We ran r²SCAN+rVV10 on a substrate-free HfO2 film 6 cation layers thick, cut parallel to the (-111) plane of the monoclinic P21/c crystal (2 H2O adsorbed per face, 2 Gd for Hf and 1 O vacancy per 44 Å² cell, dopants in the outermost cation layer) (remark: not checked against measurements) and found that its mean effective coordination number of Gd is 6.0, its mean bond length of Gd is 2.286 Å, its mean Bader charge of Gd is 2.11 e, its shortest distance from Gd to Gd is 3.60 Å, its shortest distance from Gd to O vacancy is 3.75 Å and its mean change in the bond vectors far from the dopants is 0.00 Å. We ran r²SCAN on an O atom (bonded to 2 In and 1 Ga; 3.21 Å from the defect) at an O vacancy with one H 3.9 Å away (charge -1; as H on metal; the missing O was bonded to 2 Ga and 1 Zn; the metals nearest to the vacant site are Ga at 1.3 Å, Ga at 2.1 Å, In at 2.1 Å, Ga at 3.3 Å and Ga at 3.4 Å) in In-Ga-Zn oxide (amorphous, 1:2:1 metal atomic ratio) (remark: not checked against measurements; a learned potential made the glass; metals trap two of the electrons, and in HSE06 such forms are almost never as stable as charge +1; without the cell's charged background, about 0.2 eV higher per unit of positive charge; with the core hole its sign may differ) and found that its initial-state O 1s binding-energy shift (relative to its element's mean in the defect-free film) is -0.41 eV and its initial-state O 1s binding-energy shift (relative to the same atom without the defect) is -0.03 eV. When the loss of one H atom from adsorbed N2H4 to the Rh(211) surface, leaving NH2NH* and H*, at a CH2CHCH2 precoverage of 2.8 per nm² (slab cell with a surface area of 1.07 nm²) is calculated with r²SCAN+rVV10//rev-vdW-DF2 (remark: the same calculation in rev-vdW-DF2 missed its lab check on clean surfaces' barriers; any barrier to entering the layer is left out; the slab's lower magnetic state isn't used), the energy of the transition state relative to the gas-phase reactant is -0.74 eV. We ran rev-vdW-DF2//r²SCAN+rVV10 on the etch step *Ir + *OH + HBr(g) → *Ir-Br + H2O(g) (HBr turning OH into H2O; once the site has reacted with 1 HBr) on clean IrO2(110) surface (1.20 nm² slab cell) (remark: not checked against measurements) and found that its reaction energy (from the separated reactants to the separated products) is 0.45 eV, its reaction energy (from the separated reactants to the separated products, at the best site found) is -0.38 eV and its reaction energy (from the separated reactants to the adsorbed products, before desorption) is -1.78 eV. We ran ωB97M-V with measured sublimation enthalpies and rev-vdW-DF2's formation energy of the solid on the reaction Sc(Me-amd)Cp2(g) + SiH3CH3(g) → ScSi(s) + 5/2 CpH(g) + 3/2 HCN(g) + 9/4 H2(g) + 1/4 N2(g) + CH4(g) (Me-amd: N,N'-dimethylacetamidinate) (remark: this method missed its lab check) and found that its reaction enthalpy at 298 K is 5.00 eV. When an O atom (in C6O5W; bonded to C, and to Al of the surface; O-C 1.21 Å, O-surface Al 1.94 Å) of reacted W(CO)6 (split into C6O5W (on Al and N) and O (on Al)) on clean AlN(10-10) surface (surface concentration Γ = 1.08 nm⁻²) is calculated with r²SCAN+rVV10 (remark: other products may be lower), the height above the adsorbate-free surface's top heavy atom is 1.8 Å. When the gas-phase abstraction SiH(CH3)3 + Cl → SiH(CH2)(CH3)2 + HCl is calculated with PW6B95-D3(BJ)//ωB97X-D3(BJ) (remark: the same calculation in ωB97M-V missed its lab check on activation energies; the saddle lies below the separated products), the activation enthalpy at 298 K (from separated reactants, doublet path) is -23.7 kJ/mol. We ran r²SCAN-D4/SMD//B3LYP-D4 on the aqueous cleavage of the Si-Si bond of SiF-Si at a corner of a ten-atom cage cut from silicon and capped with H, as on a (111) face (a cluster model of silicon) by acid hydrolysis with H3O⁺ (3 added explicit waters, c(etchant) = 1 mol/L, direct no-adduct path instead of the lowest path located) (remark: this method missed its lab check; a structure keeps a stray imaginary mode; probably too high, as the hydronium must stay beside the bond) and found that its Gibbs energy barrier at 25 °C (largest rise from the reactants or any minimum reached first) is 163.9 kJ/mol. When the Ir(hfac)(CO)2* → Ir(CF3C(O)CC(CF3)O)(CO)2* + H* step on an iridium(211) surface precovered with 7.7 CO per nm² (1.82 nm² cell, hfac: hexafluoroacetylacetonate) is calculated with r²SCAN+rVV10//rev-vdW-DF2 (remark: the same calculation in rev-vdW-DF2 missed its lab check on clean surfaces' barriers; it may split as it lands), the activation barrier from the adsorbed reactant is 1.40 eV. When wurtzite GaN with Sr on 12.5% of the cation sites and Ge on 12.5% of the cation sites (stress-free, one quasi-random Ga36Sr6Ge6N48 cell, lowest unconstrained path found for polarization reversal in 48 formula units) is calculated with PBEsol (remark: not checked against measurements), the switching barrier is 88.0 meV per formula unit. When a complex of tantalum on the zirconium site and an oxygen-site vacancy (Ta_Zr–V_O) in monoclinic O2Zr (space group P2_1/c, No. 14) (charge 0, spin 1/2, on the O site with 4 Zr at a mean 2.21 Å, about C1 symmetry, nucleus: Ta with 6 O at 2.03 to 2.22 Å, part of the defect and with the most spin) is calculated with PBEsol on HSE06 geometries, the net spin on the atom (in its Voronoi cell) is 0.461 electrons. We ran HSE06 on r²SCAN geometries on an In atom (bonded to 5 O and 1 H; to 6 O without the defect; 2.07 Å from the defect) at an O vacancy holding one H (charge +1; as H on metal; the missing O was bonded to 1 In and 2 Ga; nearest metals Ga at 1.6 Å, In at 2.3 Å, Ga at 2.7 Å, Ga at 2.9 Å and Ga at 3.2 Å) in amorphous In-Ga oxide (In:Ga = 1:5) (remark: such values missed their lab check, which had only other elements; a learned potential made the glass; includes a lasting rearrangement of the glass) and found that its quadrupole coupling C_Q of ¹¹⁵In is 86 MHz. We ran HSE06 on r²SCAN geometries on an O atom (bonded to 4 In; 2.93 Å from the defect) at interstitial H (charge -1; as H on metal; nearest metals Zn at 1.8 Å, In at 2.0 Å, In at 3.3 Å, In at 3.3 Å and In at 3.4 Å) in amorphous InZnO_x (In/Zn = 5/1) (remark: such values missed their lab check; a learned potential made the glass; usually not the lowest form at this charge) and found that its quadrupole coupling C_Q of ¹⁷O is -3.33 MHz. We ran optB88-vdW//rev-vdW-DF2 on N(ads) on Mo(110) precovered with C5H5 at 2.3 groups/nm² (slab cell with a surface area of 1.75 nm²) (remark: the same calculation in rev-vdW-DF2 missed its lab check on clean surfaces) and found that its formation energy (against NH3(g) and H2(g)) is -1.18 eV. We ran ωB97X-D3(BJ) on an intermediate of the gas-phase protolysis Ti(CH3)2Cp2 + HI → Ti(CH3)Cp2I + CH4 (2S + 1 = 1, sole reacting bonds: old Ti-C, new H-C) and found that its entropy at 298 K and 1 bar relative to the separated reactants is -148.1 J/(mol K), its Ti-H distance (additional bond between the two reactants) is 2.25 Å, its Ti-H Mayer bond order (additional bond between the two reactants) is 0.12 and its total Hirshfeld charge on the first reactant's atoms is 0.58 e. We ran HSE06 on boron on the beryllium site (B_Be) in wurtzite BeO (space group P6_3mc, No. 186) (net spin moment: 1 μB for charge 0, 0 μB for charge -1) (remark: one charge is never the lowest (negative U)) and found that its transition level above valence band (0/-1) is 6.71 eV and its transition level below conduction band (0/-1) is 2.85 eV. When α-Ga2O3 (R-3c) with Al/(Al+Ga) = 3.12% (1.3×10²¹ cm⁻³) (neutral dopants in a periodic supercell, undoped r2SCAN lattice parameters, without SOC) is calculated with HSE06 on r²SCAN geometries (remark: not checked against measurements), the shift of the valence band edge on doping (aligned at the host's cores) is 0.010 eV, the spectral weight kept by the valence band edge is 98 %, the share of the valence band edge on Al is 0.1 %, the shift of the conduction band edge on doping (aligned at the host's cores) is 0.037 eV, the spectral weight kept by the conduction band edge is 100 % and the share of the conduction band edge on Al is 0.7 %. When the reaction Al-O + HF → Al-F + H-O of one molecule with one Al-O bond in amorphous-phase LaAlO3 (one representative 1.77 Å bond forming angles of 98°, 101° and 139° at O, with 4 O ligands on the attacked Al and 1 Al and 3 La on the leaving O) is calculated with PBE0-D3(BJ) on r²SCAN+rVV10 geometries (remark: a learned potential made the glass), the calculated gap of the cell at Γ (before the molecule comes) is 6.00 eV. We ran harmonic transition-state theory on rev-vdW-DF2 on the surface reaction NH3(ads) → NH2(ads) + H(ads) on Al/Co-terminated CoAl(110) initially covered with 3.3 I adatoms per nm² (slab cell with a surface area of 0.91 nm²) (remark: this method missed its lab check on clean surfaces' barriers) and found that its log10 of the forward rate constant in s⁻¹ (200 °C) is 4.7, its log10 of the forward rate constant in s⁻¹ (300 °C) is 6.1, its log10 of the forward rate constant in s⁻¹ (400 °C) is 7.1 and its log10 of the backward rate constant in s⁻¹ (300 °C, per site at unit coverages) is 0.6. We ran PBEsol + non-self-consistent spin-orbit coupling on rescaled r²SCAN geometries on an unsupported 0.49-nm-thick nanosheet with (111) faces, made of AlNb3 (space group Pm-3n, No. 223) (7 atomic layers, Al-terminated on both sides, T = 300 K, transport along [10-1]) (remark: not checked against measurements; very sensitive to the Fermi level) and found that its ballistic conductance per width is 2.70 G₀/nm, its ballistic conductance per cross-sectional area is 0.433 ×10¹⁵ S/m², its ratio to the bulk's ballistic conductance per area is 0.463 and its ratio to the bulk's conductivity (at the same constant relaxation time) is 0.414. We ran DD-PBE0 on HSE06 geometries on iridium on the silicon site (Ir_Si) in 3C-CSi (space group F-43m, No. 216) (3C polytype, charge 0, spin 1/2, about Cs symmetry, nucleus: C with 4 Si at 1.88 to 1.89 Å, 4.77 Å from the atom with the most spin, mean of 2 alike, the 4th highest in isotropic coupling's size of 4 such) (remark: probably depends on the cell's size) and found that its isotropic ¹³C hyperfine coupling a is 11.1 MHz, its axial ¹³C hyperfine coupling b (A∥ = a + 2b) is 0.63 MHz and its net spin on the atom (in its Voronoi cell) is 0.007 electrons. We ran r²SCAN-D4/SMD//B3LYP-D4 on acidic In–As hydrolysis (cluster: InCl2(H2O)-AsH2, model for: InAs, etchant: aq. H3O⁺) (extra explicit H2O: 3, etchant: 1 mol/L, reaction type: hydrolysis) (remark: this method missed its lab check; the metal has fewer neighbors than in many solids, so may react far more easily than its film; the metal may hold too few waters; ωB97M-V's barriers on metals are below measured ones) and found that its log10 of the Eyring rate per bond in s⁻¹ (25 °C, 1 mol/L of etchant) is 2.1. When a Ga atom (bonded to 4 O; 2.83 Å from the defect) at interstitial H (charge +1; as a hydroxyl; nearest metals Ga at 2.2 Å, Ga at 2.4 Å, Ga at 2.7 Å, Ga at 2.7 Å and Ga at 2.8 Å) in amorphous InGaO_x (In/Ga = 1/2) is calculated with HSE06 on r²SCAN geometries (remark: such values missed their lab check; a learned potential made the glass; includes a lasting rearrangement of the glass), the quadrupole coupling C_Q of ⁷¹Ga is 20.2 MHz. We ran rev-vdW-DF2 on an ordered monolayer of the thiol C12H26S (R-SH → RS* + H*, R = dodecyl, H* on a surface anion) on pristine RuO2(110) (2.55 molecules/nm², 1 per cell) (remark: not checked against measurements; r2SCAN+rVV10's magnetism here may be an artefact; without spin, though the layer may be magnetic) and found that its reaction energy per molecule (from the uncoated surface and the gas, negative if favourable) is -3.24 eV and its reaction energy per area (from the uncoated surface and the gas, negative if favourable) is -8.3 eV/nm².